Calculated properties

Within r²SCAN+SOC, the (11-20) facet of Pd<sub>2</sub>AsTe (space group P-6m2) (6.0 Å thick) is found to have an E<sub>vac</sub> − E<sub>F</sub> of 4.89 eV. Within PBEsol+SOC, a film with its surfaces parallel to the (0001) planes of CrCo<sub>3</sub> (thickness: approx. 8 Å) (remark: doubtful) is found to have an E<sub>vac</sub> − E<sub>F</sub> of 5.16 eV. The (10-10) facet of La<sub>4</sub>AsTe<sub>3</sub> (space group R-3m) (5.1 Å thick) was studied in rev-vdW-DF2, where its E<sub>vac</sub> − E<sub>F</sub> equals 3.26 eV. A (11-20) film of La2Al2Se (about 9 Å thick (on the ordered crystal's own axes)) was studied in DFT (r2SCAN), where its E<sub>vac</sub> − E<sub>F</sub> equals 3.42 eV.